* gas-phase reaction Mo(N(CH3)2)4 + Si(NH2)4 → Mo(NHSi(NH2)3)(N(CH3)2)3 + HN(CH3)2, second reactant: a molecular model of an amino group; surface modeled: silicon nitride: ωB97X-D3(BJ) H-N distance (new bond in the second product) 1.01 Å, H-N Mayer bond order (new bond in the second product) 0.98
* the product complex of the gas-phase silylation Sc(N(CH3)2)3 + SiH4 → Sc(N(CH3)2)2(SiH3) + HN(CH3)2, singlet: ωB97X-D3(BJ) H-N distance (bond that the reaction forms) 1.02 Å, H-N Mayer bond order (bond that the reaction forms) 0.94
* TS of the protolysis SiH$_3$N(CH$_3$)$_2$(g) + CH$_3$CH(CH$_3$)OH(g) → SiH$_3$OCH(CH$_3$)$_2$(g) + HN(CH$_3$)$_2$(g), along the singlet reaction coordinate: ωB97X-D3(BJ) H-N distance (forming bond) 1.25 Å, H-N Mayer bond order (forming bond) 0.49
* transition state of the gas-phase protolysis Ru(Me-amd)2(CO)2 + HCOOH → Ru(Me-amd)(HCOO)(CO)2 + HMe-amd, singlet path; HMe-amd: N,N'-dimethylacetamidine, Me-amd: N,N'-dimethylacetamidinate: ωB97X-D3(BJ) H-N distance (forming bond) 1.09 Å, H-N Mayer bond order (forming bond) 0.72